First-principles data

When Ga1 Ge3 La2 in Pmm2 is calculated with r2SCAN meta-GGA, the formation energy is -0.76 eV per atom. We ran r2SCAN+rVV10 on ordered La3AsTe0.5Se1.5 in C2/m and found that its shear modulus is 38.5 GPa, its Young's modulus is 97.9 GPa, its Poisson ratio is 0.27, its density is 6.33 g/cm³, its hydrostatic bulk modulus is 70.8 GPa and its universal anisotropy index is 1.9. We ran r2SCAN meta-GGA on filled skutterudite CeOs4As12 and found that its net magnetic moment is 0.00 μB per atom. We ran r2SCAN+U+rVV10 on Ag2 Br8 Cs1 Mo1 in P-1 and found that its magnetisation is 0.091 T. When SrFePuO5 in C2/c is calculated with HSE06 hybrid DFT, the calculated least direct gap is 2.67 eV. When Mo2 Nb1 Ti2 in R-3m is calculated with r2SCAN meta-GGA, the colour CIELAB (L*) is 80, the colour CIELAB (a*) is 0.00, the colour CIELAB (b*) is 2 and the colour CIELAB (C*) is 2. When Br6 In1 Sn1 V1 in P312 is calculated with r2SCAN+U+rVV10, the formation energy is -0.87 eV per atom. We ran r2SCAN meta-GGA on ThAl2 in Fd-3m and found that its bulk modulus is 86 GPa.